{"compound": "bare CoSi2(111), ending in a Si-Co-Si trilayer", "system": "reaction MoO2Cl2 → MoO2Cl* + Cl*, 1.10 nm² cell", "method": "r²SCAN+rVV10", "remark": "other bonds change too", "Mo-Cl distance at the transition state (a bond that the reaction breaks) [Å]": 3.50, "lower bound on the transition state's imaginary frequency [cm-1]": 102, "zero-point correction to the transition-state energy (relative to the separated reactants) [eV]": 0.06}
{"compound": "clean aluminum (111) surface", "system": "reaction MoCl4* → MoCl3* + Cl* (further dissociation; following MoCl5 → MoCl4* + Cl*; the grafted Mo is bonded to four Al of the surface), 1.10 nm² surface cell", "method": "r²SCAN+rVV10", "remark": "other bonds change too; the saddle covers only part of the step; the saddle may be that of another motion", "Mo-Cl distance at the transition state (a bond that the reaction breaks) [Å]": 4.47, "lower bound on the transition state's imaginary frequency [cm-1]": 46}
{"compound": "clean copper (111) surface", "system": "reaction MoO2Cl2 → MoO2Cl* + Cl* (dissociative adsorption), 0.88 nm² surface cell", "method": "r²SCAN+rVV10", "remark": "the saddle covers only a later part of the step", "Mo-Cl distance at the transition state (a bond that the reaction breaks) [Å]": 3.16, "lower bound on the transition state's imaginary frequency [cm-1]": 89}
{"compound": "bare Ru(0001)", "system": "reaction MoCl4* → MoCl3* + Cl* (further dissociation; following MoCl5 → MoCl4* + Cl*; the grafted Mo is bonded to one Ru of the surface), 1.01 nm² cell", "method": "r²SCAN+rVV10", "Mo-Cl distance at the transition state (a bond that the reaction breaks) [Å]": 2.95, "lower bound on the transition state's imaginary frequency [cm-1]": 103}